Computed values

When Zn2PAt(110) (I-42d) (4.2 Å thick layer) is calculated with DFT (PBEsol), the surface formation energy is 0.38 J/m².
We ran SevenNet-0 (machine-learned potential) on the (100) surface of MgZnO2 (P4/nmm) (6.0 Å film) and found that its surface formation energy is 1.74 J/m².
We ran r²SCAN+SOC on the (010) surface of IrIn (C2/m) (4.4 Å film) (remark: doubtful: it includes the strain energy of another functional's geometry) and found that its surface formation energy is 1.22 J/m².
When SnRh2(001) (Pnma) (16.0 Å thick layer) is calculated with optB86b-vdW (remark: doubtful: it includes the strain energy of another functional's geometry), the surface formation energy is 1.86 J/m².
We ran HSEsol on ZnRh2Mo(110) (P4/mmm) (5.9 Å thick layer) (remark: doubtful: it includes the strain energy of another functional's geometry) and found that its surface formation energy is 2.72 J/m².
We ran DFT (PBEsol) on GaCu2Y3Mg3(10-10) (P-62m) (6.4 Å thick layer) and found that its surface formation energy is 1.30 J/m².
We ran HSE12 on NiCs2Po2(010) (Immm) (4.2 Å thick layer) (remark: doubtful: it includes the strain energy of another functional's geometry) and found that its surface formation energy is 0.39 J/m².
When Pd7Ti(100) (I4/mmm) (3.9 Å thick layer) is calculated with DFT (r2SCAN), the surface formation energy is 1.79 J/m².
We ran PET-MAD-S 1.6 (machine-learned potential) on the (110) surface of YZn4Ga2 (Cmmm) (3.9 Å film) and found that its surface formation energy is 1.23 J/m².
We ran SevenNet-0 (machine-learned potential) on Ti2NbHfC4(010) (Cm) (4.7 Å thick layer) and found that its surface formation energy is 3.37 J/m².
We ran HSEsol on Sn2Zn2Sr(100) (P2_1/m) (4.7 Å thick layer) (remark: doubtful: it includes the strain energy of another functional's geometry) and found that its surface formation energy is 0.71 J/m².
When IrRu2Si3(101) (P4/mmm) (8.4 Å thick layer) is calculated with hybrid DFT (HSE06) (remark: doubtful: it includes the strain energy of another functional's geometry), the surface formation energy is 1.88 J/m².
We ran DFT (r2SCAN) on GaCu2Ti3(101) (P4/mmm) (10.8 Å thick layer) and found that its surface formation energy is 2.17 J/m².
When IrV2C(11-20) (P6_3/mmc) (5.6 Å thick layer) is calculated with DFT (r2SCAN), the surface formation energy is 3.30 J/m².
We ran DFT (r2SCAN) on the (010) surface of MgPdGa (Pnma) (8.3 Å film) and found that its surface formation energy is 1.19 J/m².
When Cr3WV2(100) (Cmmm) (4.1 Å thick layer) is calculated with rMS-RPBEl (remark: doubtful: it includes the strain energy of another functional's geometry), the surface formation energy is 3.26 J/m².